First-principles data

wurtzite ZnO in P63mc, Ag on Zn's site next to interstitial Zn, charge +1, atom: Zn with 4 O at 1.88 to 2.07 Å, 1 Ag at 2.40 Å and 3 Zn at 2.61 to 2.70 Å, part of the defect by DFT-r2SCAN → Bader charge of Zn (ground state) 1.21 e, change in the Bader charge of Zn (from the perfect crystal) -0.06 e
OH-terminated amorphous InGaZnO$_{4}$ (6.9 OH nm⁻²), Zn atom (in C2H5Zn; bonded to C, and to 2 O of the surface) of the adsorbed product of the step O-H* + ZnEt2 → O-ZnEt* + C2H6, adsorption density 0.86 nm⁻² by r²SCAN on r²SCAN+rVV10 geometries (remark: one small patch, and a learned potential made the glass; the surface is metastable, as it has a lower form; the product may have lower forms) → Bader charge of Zn (ground state) 0.99 e, Bader charge of Zn (with the core hole, counting its charge) 1.54 e, adsorbate's gain of Bader electrons with the core hole (which overstates the charge transfer) 0.23
lone zinc atom on a free-standing one-layer 1T-ZrS$_{2}$ membrane with two S vacancies, one in each face and as near each other as possible, at the site where it adsorbs by r²SCAN+rVV10 → Bader charge of Zn 0.00 e, Hirshfeld moment of Zn 0.00 μB, net spin moment 0 μB, shortest Zn-S distance 2.45 Å, shortest Zn-Zr distance 2.78 Å
single Zn atom on freestanding 1H-WS$_{2}$ monolayer with one S vacancy in the top S layer, adsorbed from above by r²SCAN+rVV10 → Bader charge of Zn 0.33 e, Hirshfeld moment of Zn 0.22 μB, net spin moment 2 μB, shortest Zn-W distance 2.61 Å
extra zinc atom in phosphosilicate glass with a 1:8 P-to-Si ratio, defect charge 0, energetically preferred site of each cell, arithmetic mean over cells by DFT-r2SCAN (remark: the glass is a bond-switching model) → Bader charge of Zn 0.94 e, net spin moment 0 μB
cubic AsGa in F$\bar{4}$3m, no. 216, Zn substituting for Ga at the (111) coherent twin boundary, rotational twin, charge state -1 by r²SCAN (VASP) → Bader charge of Zn (on the site nearest the fault plane) 0.6 e, shortest Zn-As distance (on the site nearest the fault plane) 2.439 Å, displacement of Zn off its site (on the site nearest the fault plane) 0.01 Å, Bader charge of Zn (far from the fault) 0.5 e, shortest Zn-As distance (far from the fault) 2.435 Å, displacement of Zn off its site (far from the fault) 0.00 Å
Al3Sc in Pm-3m, Zn on Al's site by DFT-r2SCAN → Bader charge of Zn -0.77 e, magnetic moment of Zn 0.0 μB, relaxation volume -1.1 Å³, shortest Zn-Al distance 2.87 Å, shortest Zn-Sc distance 2.90 Å
orthorhombic Si$_{2}$Ti in Fddd, no. 70, vacancy-mediated migration of Zn, substitutional on the Si site, paired with V_Si, lattice parameters a < b < c by DFT-r2SCAN → Bader charge of Zn (at the transition state) -0.33 e, magnetic moment of Zn (at the transition state) 0.0 μB, relaxation volume (at the transition state) 6.3 Å³, shortest Zn-Si distance (at the transition state) 2.53 Å, shortest Zn-Ti distance (at the transition state) 2.61 Å